First-principles data

When wurtzite silicon carbide (initial structure: wurtzite) is calculated with DFT (LDA) (remark: doubtful: it includes the strain energy of another functional's geometry), the energy relative to the P3m1 phase is 2.39 meV atom⁻¹.